DFT results

gas-phase dissociative ionization e⁻ + Ga(dmae) → Ga⁺ + dmae + 2 e⁻, dmae: 2-dimethylaminoethoxo by r2SCAN-D4//ωB97X-D3(BJ) (remark: not checked against measurements) -> thermochemical threshold at 0 K 10.32 eV
t-Hf0.5Zr0.5O2 (110) slab in vacuum (P42/nmc, 6 cation layers), indexed on a 3.6 × 3.6 × 5.2 Å cell, Hf and Zr in alternate planes, at +3% biaxial strain, bare, held to its symmetry by HSE06 on r2SCAN+rVV10 geometries (remark: this method missed its lab check; keeps its phase only while its symmetry is held; the k-mesh can miss a band edge) -> depth of the bulk valence band maximum below the average of the two surface vacuum levels 8.56 eV
monoclinic HfO2, C replacing O (CO), oxygen site having 4 hafnium neighbours, mean distance 2.20 Å, excess of spin-up over spin-down worth 0 μB at charge 0 and 1 μB at charge -1 by DD-r2SCAN (remark: one charge is never the lowest (negative U); a lower electronic state was found; from an extrapolated curve; such values missed their lab check) -> relaxation energy in charge state -1, from the equilibrium geometry of charge state 0 3.65 eV
amorphous InGaZnO4 of low density (5.53 g/cm³), In atom (neighbours O at 2.05, 2.18, 2.20 and 2.31 Å; nearest metal Zn at 3.04 Å; 1.93 Å from the defect) with the most spin in its sphere at an O vacancy holding one H (charge 0; as H on metal; the missing O was bonded to 2 In and 1 Zn; nearest metals In at 1.9 Å, In at 2.3 Å, Zn at 2.4 Å, In at 3.2 Å and Zn at 3.3 Å) by LAK on r2SCAN geometries (remark: not checked against measurements; a learned potential made the glass; the isotropic part lacks core polarization; this form is never the stable one in HSE06) -> ¹¹⁵In Fermi contact hyperfine coupling 4827 MHz, ¹¹⁵In hyperfine coupling tensor principal component (smallest in magnitude) 4718 MHz, ¹¹⁵In A-tensor principal value (middle by absolute value) 4719 MHz, strongest principal hyperfine coupling to the indium-115 nucleus 5045 MHz
solid Zr(C13H14)Br2 (C13H14 has SMILES CC(C)(c1ccc[cH-]1)c1ccc[cH-]1), molecular solid, space group: P21/m, formula units per primitive cell: 2 by rev-vdW-DF2 (remark: this method missed its lab check on differences between like compounds; melting and decomposition are ignored; this method overstates metal-organics' vapor pressures, on average over tenfold; this functional's sublimation energies depend on the pseudopotentials) -> log10 of the vapor pressure in Pa at 25 °C -6.0, log10 of the vapor pressure in Pa at 150 °C 0.3, log10 of the vapor pressure in Pa at 200 °C 1.8, log10 of the vapor pressure in Pa at 250 °C 3.1, temperature for a sublimation pressure of 1 Torr 484 K
(100) 180° domain wall in tetragonal BaTiO3, biaxially strained by -3% in the plane perpendicular to the polarization by LDA on r2SCAN+rVV10 geometries (remark: not checked against measurements; may not be converged with the cell's length) -> domain-wall migration barrier per unit area 191.3 mJ/m²
α-Al2O3 (space group R-3c), Cu replacing Al (CuAl), charge 0, spin 1, about C3 symmetry, nucleus: Cu with 6 O at 1.93 to 2.00 Å, part of the defect and with the most spin by r2SCAN on HSE06 geometries (remark: not checked against measurements) -> copper-63 quadrupolar coupling constant -1.22 MHz
Ce-doped polar orthorhombic HfO2 (Pca2₁) with Ce on 9.38% of cation sites, 0 GPa, one Hf29Ce3O64 quasirandom supercell, spatially uniform +P to −P switching, tetragonal pathway by r2SCAN (remark: not checked against measurements) -> ferroelectric switching energy barrier 63.0 meV per formula unit, E_reversed − E_initial (dopants fixed in place) 3.3 meV per formula unit, half the switched polarization along c 48.2 μC/cm²
interstitial H in a stack of amorphous Ta2O5 between TiN(001) electrodes, 1.1 Å from the electrode's outer plane at interface 1, 8.6×10¹³ per cm² by LAK (remark: one site in one model; the oxide holds a little charge at the Fermi level; only its sign was checked against measurements) -> ΔΦ_e, positive for increasing effective work function -0.03 eV
RhSi (space group P213), free-standing (111) nanofilm (thickness 0.81 nm), 12 atomic layers thick, inequivalent surfaces, Rh termination on top, cleaved 0.81 Å above the next Si plane by r2SCAN (remark: this method missed its lab check on elements' work functions) -> WF (avg. of top and bottom faces) 4.88 eV
the gas-phase dissociative electron attachment e⁻ + FeCl2(CO)3 → FeCl(CO)3 + Cl⁻ by r2SCAN-D4//ωB97X-D3(BJ) (remark: not checked against measurements; a ground state's spin is unsure) -> thermochemical threshold at 0 K -1.61 eV
amorphous SiO2 with 4.1 OH per nm², carrying the product of Ru(chd)(CO)3 → Ru(chd)(CO)2* + CO, H2 adsorbed, 1.45 nm² cell by r2SCAN+rVV10 (remark: not checked against measurements; one patch of a glass that a learned potential made; the precursor's own reaction is doubtful; the slab has a lower form) -> energy of molecular adsorption, with negative values meaning bound -0.01 eV